crystal, symmetry, system, method, result
N2OZr2, "C2/m, No. 12", interstitial gold atom (Au_i), "the study of a defect (r2SCAN, against HSE06's band edges)", "E_form (mid-gap Fermi level, growth conditions favoring the defect) 4.33 eV; interstitial formation energy at mid-gap (elemental reference) 4.33 eV"
LiO3V, "P-1, No. 2", -, DFT-r2SCAN, magnetization M 0.00 μ_B/atom